## BaSrLa2CoTe2O12 (R3, no. 146)
LDA+U results
m_h* (harmonic average over directions): 4.850 mₑ
largest local magnetic moment (spin contribution): 2.747 Bohr magnetons

## BaScTe3 (C2/m, no. 12)
WC results
m_h* (harmonic average over directions): 0.898 mₑ

## K5LiSb2 (R-3m)
OFR2 results
remark: doubtful
m_h* (harmonic average over directions): 1.187 mₑ

## ordered SnS0.4Se1.6 (C2/m, no. 12), free-standing 2D crystal, 1-layer-thick film
r²SCAN+D3(BJ) results
m_h* (harmonic average over directions): 0.404 mₑ